Calculations on Na3Cu3O4 (space group C2/m, monoclinic) with r2SCAN+U yield a B_0 of 73 GPa.

With r2SCAN+U, we obtain for Zr2VO5 (space group Cc, monoclinic) an enthalpy of formation of -3.31 eV per atom.

With PBEsol against the same mixture relaxed again, we obtain for Ni3Pt4 (space group I4/mmm, tetragonal) (compare: mixture) an E(compound) − E(competing-phase mixture) in PBEsol of 0.0 meV/atom.

With DFT (r2SCAN), we obtain for K2Nb4O11 (space group C2/c, monoclinic) a computed band gap of 3.02 eV.

Calculations on CuCoVO4 (space group Cmcm, orthorhombic) with r2SCAN+U+rVV10 yield an enthalpy of formation of -1.68 eV per atom.

Calculations on Cu4ZnO3 (space group R-3m, rhombohedral) with DFT (r2SCAN) yield a crystal density of 6.00 g/cm3, a decomposition energy ΔE_d (compound minus competing phases) of 91 meV/atom and an energy of cohesion of 3.90 eV per atom.

With r2SCAN+U+rVV10, we obtain for MnInO(AsO4) (space group C2/c, monoclinic) a computed band gap of 1.12 eV.

With hybrid DFT (HSE06), we obtain for CuNi3O4 (space group Cmmm, orthorhombic) (remark: the magnetic order is undecided) a maximum on-site magnetic moment of 1.68 μ_B and a magnetisation μ_0M of 0.00 T.

With DFT (r2SCAN), we obtain for a (213)-oriented surface of KFeO2 (potassium monoferrite) (space group I-42d, tetragonal) (remark: may be polar) an E_surf of 0.99 J m-2.

Calculations on LaMg3N3 (space group P63/mmc, hexagonal) with DFT (r2SCAN) yield a computed band gap of 1.78 eV.

With hybrid DFT (HSE06), we obtain for NaOsSiO5 (space group C2/c, monoclinic) a maximum on-site magnetic moment of 1.25 μ_B and a magnetisation μ_0M of 0.00 T.

Calculations on BiCrO4 (space group I41md) with r2SCAN+U yield a B_0 of 181 GPa.

With DFT (r2SCAN), we obtain for RaGeF6 (space group F-43m, cubic) a volume per atom of 17.7 A^3/atom.

With DFT (r2SCAN), we obtain for Fe3O4F (space group Cmcm, orthorhombic) a crystal density of 4.41 g/cm3, a decomposition energy ΔE_d (compound minus competing phases) of 85 meV/atom and an energy of cohesion of 5.04 eV per atom.

Calculations on NaMg4 (space group Pbcm) with DFT (r2SCAN) yield a computed band gap of 0.00 eV.

Calculations on Zr2I3Br (space group Pmn21, orthorhombic) with diffusion Monte Carlo on cohesion (with LDA's fixed nodes) yield a DMC cohesive energy of 4.05 eV per atom.

With DFT (r2SCAN), we obtain for ZrWN2 (space group P21/m, monoclinic) a magnetization M of 0.00 μ_B/atom.

With DFT (r2SCAN), we obtain for NbWMn4(11-22) surface (space group P63mc, hexagonal) an E_surf of 2.41 J m-2.

Calculations on LiAu3Al5 (space group Imm2, orthorhombic) with DFT (r2SCAN) yield an enthalpy of formation of -0.45 eV per atom.

Calculations on LaMnRhO4 (space group P-1, triclinic) with r2SCAN+U (remark: the magnetic order is undecided) yield a magnetization M of 0.55 μ_B/atom.

With r2SCAN+rVV10, we obtain for Al4As2Se3 (space group Imm2) a magnetization M of 0.00 μ_B/atom.

With r2SCAN+rVV10, we obtain for GaSnSb(21-30) surface (space group P63/mmc, hexagonal) an E_surf of 0.70 J m-2.

Calculations on NiPd3Se (space group P21, monoclinic) with DFT (r2SCAN) (remark: the magnetic order is undecided) yield a magnetization M of 0.02 μ_B/atom.

With PBEsol+DMFT at 600 K with a fixed double counting, paramagnetic, we obtain for LaMo4Sb12 (space group Im-3, cubic) (double counting: fixed, kelvin: 600) a DMFT gap in the paramagnetic phase of 0.0 eV, a long-time local moment from DMFT of 1.40 μ_B and an instantaneous local moment from dynamical mean-field theory of 2.22 μ_B.